Calculated properties

Within rev-vdW-DF2 with HSE06 band edges, Mo_In in cubic InAs (space group #216) (atoms exchanged with reservoirs of the pure elements) (remark: not checked against measurements) is found to have a ΔHf (EF = E_VBM + Eg/2) of 1.91 eV and a lowest-formation-energy charge state at midgap of 1 e. Interstitial B in zinc-blende GaSb (space group F-43m) (with the pure elements as reservoirs) was studied in rev-vdW-DF2 with HSE06 band edges (remark: an unsure finite-size correction; a lower state may be missing; the guest may have taken a host atom's site; not checked against measurements), where its ΔHf (EF = E_VBM + Eg/2) equals 3.20 eV and its lowest-formation-energy charge state at midgap equals 1 e. Zn_W in 2H-WSe2 (space group #194) (atoms exchanged with reservoirs of the pure elements) was studied in r²SCAN+rVV10 with HSE06 band edges (remark: not checked against measurements), where its ΔHf (EF = E_VBM + Eg/2) equals 3.73 eV and its lowest-formation-energy charge state at midgap equals -1 e. Pt_Si in GeSi3 (space group #115) (chemically ordered alloy, 1c lattice site, 4-fold coordinated by Si at an average of 2.36 Å, atoms exchanged with the pure elemental phases) was studied in rev-vdW-DF2 with HSE06 band edges (remark: not checked against measurements), where its ΔHf (EF = E_VBM + Eg/2) equals 0.25 eV and its lowest-formation-energy charge state at midgap equals 0.00 e. Ca_Al in wurtzite AlN (space group #186) (atoms exchanged with reservoirs of the pure elements) was studied in r²SCAN with HSE06 band edges (remark: not converged with the cell's size; not checked against measurements), where its ΔHf (EF = E_VBM + Eg/2) equals 3.08 eV and its lowest-formation-energy charge state at midgap equals -1 e. C_O in tetragonal HfO2 (atoms exchanged with reservoirs of the pure elements) was studied in HSE (remark: an unsure finite-size correction; not checked against measurements), where its ΔHf (EF = E_VBM + Eg/2) equals 6.48 eV, its lowest-formation-energy charge state at midgap equals 6 e and its formation energy in the +6 charge state with the Fermi level at the valence band maximum equals -12.47 eV. Within rev-vdW-DF2 with HSE06 band edges, Sn_Y in YAl3N4 (space group #8) (ordered alloy, elemental reference states for all atomic chemical potentials) (remark: not checked against measurements) is found to have a ΔHf (EF = E_VBM + Eg/2) of 2.11 eV and a lowest-formation-energy charge state at midgap of 1 e. Ar_i in zinc-blende GeSi (atoms exchanged with reservoirs of the pure elements) was studied in rev-vdW-DF2 with HSE06 band edges (remark: a lower state may be missing; not checked against measurements), where its ΔHf (EF = E_VBM + Eg/2) equals 5.33 eV and its lowest-formation-energy charge state at midgap equals 0.00 e. Within r²SCAN with HSE06 band edges, Mg_Te in paratellurite (TeO2) (atoms exchanged with reservoirs of the pure elements) (remark: not checked against measurements) is found to have a ΔHf (EF = E_VBM + Eg/2) of -3.13 eV and a lowest-formation-energy charge state at midgap of -2 e. Within r²SCAN with HSE06 band edges, Sb_Hf in HfZrO4 (space group #2) (ordered alloy, elemental reference states for all atomic chemical potentials) (remark: not checked against measurements) is found to have a ΔHf (EF = E_VBM + Eg/2) of 7.53 eV and a lowest-formation-energy charge state at midgap of 1 e. Within rev-vdW-DF2 with HSE06 band edges, Na_Al in GaAl7N8 (space group #8) (ordered alloy, Wyckoff position 2a, coordinated by 4 N at an average distance of 1.90 Å, chemical potentials referenced to the elemental phases) (remark: a lower state may be missing; not converged with the cell's size; not checked against measurements) is found to have a ΔHf (EF = E_VBM + Eg/2) of 5.65 eV and a lowest-formation-energy charge state at midgap of -2 e. B_As in cubic GaAs (atoms exchanged with reservoirs of the pure elements) was studied in HSE (remark: not checked against measurements), where its ΔHf (EF = E_VBM + Eg/2) equals 2.49 eV, its lowest-formation-energy charge state at midgap equals -2 e, its formation energy in the -1 charge state with the Fermi level at the valence band maximum equals 3.43 eV and its formation energy in the -2 charge state with the Fermi level at the valence band maximum equals 3.85 eV. Within HSE, Mg_i in ferroelectric orthorhombic ZrO2 (atoms exchanged with reservoirs of the pure elements) (remark: a lower state may be missing; not checked against measurements) is found to have a ΔHf (EF = E_VBM + Eg/2) of -0.01 eV, a lowest-formation-energy charge state at midgap of 2 e, a formation energy in the +2 charge state with the Fermi level at the valence band maximum of -5.54 eV and a formation energy in the 0 charge state with the Fermi level at the valence band maximum of 3.90 eV. Within HSE, Mg_i in gamma-InSe (space group #160) (atoms exchanged with reservoirs of the pure elements) (remark: a lower state may be missing; not checked against measurements) is found to have a ΔHf (EF = E_VBM + Eg/2) of -0.52 eV, a lowest-formation-energy charge state at midgap of 2 e and a formation energy in the +2 charge state with the Fermi level at the valence band maximum of -1.68 eV. Fe_B in c-BN (atoms exchanged with reservoirs of the pure elements) was studied in r²SCAN with HSE06 band edges (remark: not checked against measurements), where its ΔHf (EF = E_VBM + Eg/2) equals 7.02 eV and its lowest-formation-energy charge state at midgap equals 0.00 e. O_P in zinc-blende AlP (atoms exchanged with reservoirs of the pure elements) was studied in HSE (remark: not checked against measurements), where its ΔHf (EF = E_VBM + Eg/2) equals -1.49 eV, its lowest-formation-energy charge state at midgap equals 1 e, its formation energy in the +1 charge state with the Fermi level at the valence band maximum equals -2.63 eV, its formation energy in the 0 charge state with the Fermi level at the valence band maximum equals -0.88 eV and its formation energy in the -1 charge state with the Fermi level at the valence band maximum equals 1.13 eV.